According to ωB97X-D3(BJ), the transition state of the gas-phase addition VOCl3 + BCl3 → V(BCl2O)Cl4 (singlet path, step 2 of 2) has an imaginary frequency magnitude of 206 cm-1 and a Hirshfeld charge of the first reactant fragment of 0.03 e.